| Compound | Space group | Theory | Static permittivity | experiment |
|---|---|---|---|---|
| KSbTe2 | R-3m | r²SCAN+rVV10 | 47 | - |
| BaAg2O4 | I4_1/a | r²SCAN | 11 | - |
| wurtzite ZnTe | P6_3mc | r²SCAN | 10 | ZnTe (cubic, F-43m): static permittivity = 10.4 (300 K) |
| Li3H2F | Cmc2_1 | r²SCAN | 6 | - |
| Sb3AsO6 | P1 | r²SCAN+rVV10 | 11 | - |
| NaGe3P3 | Pmc2_1 | r²SCAN+rVV10 | 11 | - |
| Ba(ClO2)2 | C2/m | r²SCAN+rVV10 | 6 | - |
| PbHgF6 | R-3 | r²SCAN | 9 | - |
| K3Na(SO4)2 | P-3m1 | r²SCAN | 7 | - |
| Li2TlLuO4 | I-4m2 | r²SCAN | 46 | - |
| BaB2O3F2 | P31m | r²SCAN | 9 | - |
| tetragonal CsPb2Cl5 | - | r²SCAN+rVV10 | 25 | - |